{"formula": "lone yttrium (Y) atom on free-standing monolayer h-BN with a six-atom vacancy (one ring) singly H-terminated at each of 6 rim atoms", "case": "at the first-order saddle point of the penetration path", "xc": "r²SCAN+rVV10", "minimum Y–B distance [angstrom]": 2.63, "deformation energy of the sheet [eV]": 1.95}